Simulation summary

Q: What does PBEsol give for SnO2(0001) (P3121) (10.4 Å slab)?
A: The γ_surf is 0.6 J/m2.

Q: What does PBEsol give for an Ag_Pt center in Ni3Pt2Fe (P4/mmm) (25% Ag doping)?
A: The average DOS within approximately ±0.4 eV of the Fermi level is 1.206 states/eV per atom, the spin polarization around the Fermi energy is -47.54 %, the net μ_spin per cell is 10.02 Bohr magnetons and the largest local magnetic moment (spin contribution) is 2.730 Bohr magnetons.

Q: What does r2SCAN give for a Sr_K center in Pd2KO3 (R-3m) (site fraction 1/8)?
A: The net μ_spin per cell is 1 Bohr magnetons and the largest local magnetic moment (spin contribution) is 0.194 Bohr magnetons.

Task: estimate the PBEsol result for Sb substituting for Cd (4-fold site) in Cd2AsBr (P3m1) (1 in 18).
Answer: average nearest-neighbor distance at the doped site 2.618 Å and volumetric strain based on volume per atom 0.758 %

Q: What does LDA give for VTi3C2N2 (C2/m)?
A: The average DOS within approximately ±0.4 eV of the Fermi level is 0.410 states/eV per atom.

Q: What does PBE give for a sheet of SbVSe4?
A: The average DOS within approximately ±0.4 eV of the Fermi level is 0.534 states/eV per atom, the spin polarization around the Fermi energy is 37.45 % and the largest local magnetic moment (spin contribution) is 0.876 Bohr magnetons.

Task: estimate the PBEsol+U result for N substituting for O (site 5 of 5) in Ba4Zr2HfTiO12 (I4mm) (8.33% N).
Answer: net μ_spin per cell 1 Bohr magnetons and largest local magnetic moment (spin contribution) 0.580 Bohr magnetons

Task: estimate the PBEsol result for a (010)-oriented slab of Al2Ti (~12 Å thick).
Answer: unit-cell parameter a 3.905 Å, b-axis lattice constant 3.973 Å, average nearest-neighbor distance 2.708 Å and z_max − z_min of the atomic positions 10.25 Å

Q: What does PBEsol give for a Si_P center in hexagonal Li3P (P63/mmc) (+2% (0001) epitaxial strain, dopant fraction 1/18) (remark: doubtful: the moment doesn't fit the electron count, so bands are partly filled on this k-mesh)?
A: The net μ_spin per cell is 0.540 Bohr magnetons and the largest local magnetic moment (spin contribution) is 0.099 Bohr magnetons.

Q: What does HSE06@PBE give for a two-dimensional crystal of PbSe (Cmcm) (N = 3 layers)?
A: The VBM depth below vacuum is 4.7 eV.

Task: estimate the HSE03 result for In3Al2As5 (R3m).
Answer: calculated smallest direct gap 0.852 eV

Q: What does rev-vdW-DF2 give for ZrCl3 (P63/mcm) (remark: doubtful)?
A: The average DOS within approximately ±0.4 eV of the Fermi level is 0.710 states/eV per atom.

Q: What does HSE06@PBE give for the (10-10) surface of wurtzite MgTe (P63mc) (11.9 Å film)?
A: The calculated smallest direct gap is 3.272 eV.
As measured, bulk MgTe (β, wurtzite, P63mc) has a band gap of 3.49 eV (direct).

Q: What does r2SCAN give for Mg3SSe2 (P-3m1)?
A: The formation enthalpy is -1.5 eV per atom.

Task: estimate the LDA result for the (0001) surface of Mn3Ga (P63/mmc) (4.0 Å film).
Answer: workfunction 5.2 eV

Task: estimate the LDA result for HFeSe2(010) (Pnnm) (8.9 Å slab) (remark: doubtful).
Answer: workfunction 5.1 eV